## Hf₂ScKO₆ (Amm2)
MACE-MPA-0 (machine-learned potential) results
remark: without LO-TO splitting
highest phonon wavenumber at q = 0 (without LO–TO splitting): 782 cm^-1